DFT results

crystal & space group & case & method & 3D migration barrier [eV] \\
\hline
MnP-type PtGe & - & Ge_i migration, path: the easiest that leads in all three directions & r2SCAN on a learned potential's paths & 0.95 \\
Ba8ZrTi7O24 & I4mm & vacancy-mediated O self-diffusion, ion charge: -2, path: the easiest that leads in all three directions & r2SCAN on a learned potential's paths & 0.80 \\